First-principles data

Q: What does DD-RSH-CAM give for interstitial Ag (Ag_i) in ordered inverse spinel zinc orthostannate [No. 91] (remark: a lower state may be missing; the carriers may be the host's own; a charge may not be stable; the guest may have taken a host atom's site; this method missed its lab check)?
A: The q_max (stable charge states) is 4 e.

Q: What does PBEsol give for an ordered alloy with As on 1 of 16 Ru sites in Ru [P63/mmc] (neutral Ru15As cell of symmetry P-6m2, in tension along [0001], other stresses relaxed)?
A: The tensile Cauchy stress σ at a strain of 1% is 4.86 GPa, the tensile Cauchy stress σ at a strain of 2.5% is 11.6 GPa, the tensile Cauchy stress σ at a strain of 5% is 21.4 GPa, the tensile Cauchy stress σ at a strain of 7.5% is 29.5 GPa, the tensile Cauchy stress σ at a strain of 10% is 34.8 GPa and the tensile Cauchy stress σ at a strain of 11.2% is 36.1 GPa.

Task: estimate the PBEsol on HSE06 geometries result for an O vacancy (charge +2; 3.5 Å into the amorphous HfO2 from the SiO2/HfO2 interface nearest the channel's upper face; nearest its centre are O at 1.3 Å, Hf at 2.0 Å and Hf at 2.0 Å) in a stack of HfO2/SiO2 (IL)/Si(110) (remark: atoms' shifts narrowly missed their lab check; one small model of the interface; includes a wider rearrangement of the stack; atoms move off their sites; the defect has rebonded away from its first site).
Answer: defect-induced initial-state O 1s core-level shift for one atom 1.3 Å from the defect center 0.64 eV, defect-induced initial-state Hf 4f binding-energy shift for one atom 2.0 Å from the defect center (lower-valued of 2 site types at that distance) 0.38 eV, defect-induced initial-state Hf 4f binding-energy shift for one atom 2.0 Å from the defect center (higher-valued of 2 site types at that distance) 0.45 eV, defect-induced initial-state O 1s core-level shift for one atom 2.2 Å from the defect center 0.33 eV, defect-induced initial-state O 1s core-level shift for one atom 2.4 Å from the defect center 0.53 eV and defect-induced initial-state O 1s core-level shift for one atom 2.5 Å from the defect center 0.26 eV

Q: What does r2SCAN on r2SCAN+rVV10 geometries give for an O atom (bonded to C and Si) of intact adsorbed Si(OEt)4 on W(110) (clean surface) (coverage 0.88 × 10¹⁴ cm⁻²) (remark: partly dissociated, with a bond stretched by over 18%; at best metastable, as a reacted form is lower; the hole is probably overscreened in this small cell)?
A: The Bader charge of O with the core hole (hole charge included) is -0.80 e and the Bader electrons gained by the adsorbate upon core-hole creation (overestimates the charge transfer) is 0.63.